DFT results

* orthorhombic K2UO4 (potassium uranate) in Pbam, no. 55: r²SCAN shifted to the HSE06 gap onset of direct absorption at 1 per μm 4.09 eV, computed onset above band gap 0.10 eV, onset of direct absorption at 10 per μm 4.78 eV, direct absorption at 589 nm 0.00 per μm, efficiency of an ideal solar cell 0.5 μm thick by direct absorption 0.0 %
* rhombohedral U2PbSrO8 in R-3m, no. 166: r²SCAN shifted to the HSE06 gap+SOC onset of direct absorption at 1 per μm 3.12 eV, computed onset above band gap 0.19 eV, onset of direct absorption at 10 per μm 3.42 eV, direct absorption at 589 nm 0.00 per μm, efficiency of an ideal solar cell 0.5 μm thick by direct absorption 3.0 %
* Ce3CuSiS7 in P63: r²SCAN shifted to the HSE06 gap onset of direct absorption at 1 per μm 2.81 eV, computed onset above band gap 0.20 eV, onset of direct absorption at 10 per μm 4.06 eV, direct absorption at 589 nm 0.00 per μm, efficiency of an ideal solar cell 0.5 μm thick by direct absorption 4.9 %
* monoclinic Zr6K2O13 in C2/m, no. 12: r²SCAN shifted to the HSE06 gap onset of direct absorption at 1 per μm 6.15 eV, computed onset above band gap 0.05 eV, onset of direct absorption at 10 per μm 6.40 eV, direct absorption at 589 nm 0.00 per μm, efficiency of an ideal solar cell 0.5 μm thick by direct absorption 0.0 %